HSE06 hybrid DFT gives Li2Sr2IF5 (space group P4/nmm) a calculated least direct gap of 5.28 eV.

HSE06 hybrid DFT predicts that trigonal BaCa2Cl6 (space group P-31m) has a calculated least direct gap of 7.01 eV.

HSE06 hybrid DFT predicts that trigonal Cs2NiC2 (space group P-3m1) has a calculated least direct gap of 1.36 eV.

HSE06 hybrid DFT predicts that trigonal Mg2Al2Te2SeS2 (space group P-3m1) has a calculated least direct gap of 3.25 eV.

HSE06 hybrid DFT predicts that monoclinic Li3InGa2O6 (space group C2/m) has a calculated least direct gap of 5.26 eV and a calculated band gap with spin-orbit coupling of 5.11 eV.

PBE0 gives Ba3Sr3Be2O8 (space group R32) a calculated least direct gap of 5.28 eV, a density of 5.31 g/cm³ and an energy above competing phases of 30 meV/atom.

HSE06 hybrid DFT gives KLi5Nb6O12 (space group P63/mmc) a calculated least direct gap of 2.37 eV.

HSE06 hybrid DFT gives orthorhombic Al3PS3 (space group Pmn2_1) a calculated least direct gap of 2.63 eV.

HSE06 hybrid DFT gives orthorhombic PbCu2O3 (space group Pmmn) a calculated least direct gap of 3.16 eV, a density of 6.10 g/cm³ and an energy above competing phases of 73 meV/atom.

HSE06 hybrid DFT gives orthorhombic NiSnO3 (space group Pna2_1) a calculated least direct gap of 2.98 eV, a density of 7.06 g/cm³ and an energy above competing phases of 55 meV/atom.

HSE06 hybrid DFT predicts that orthorhombic CaTa2O6 (space group Pbcn) has a calculated least direct gap of 6.08 eV, a calculated band gap with spin-orbit coupling of 6.02 eV, a density of 7.23 g/cm³ and an energy above competing phases of 20 meV/atom. As measured, CaTa2O6 (phase not stated) has a band gap of 4.0 eV.

HSE06 hybrid DFT predicts that Na7TlCl8 (space group R-3m) has a calculated least direct gap of 4.54 eV and a calculated band gap with spin-orbit coupling of 3.92 eV.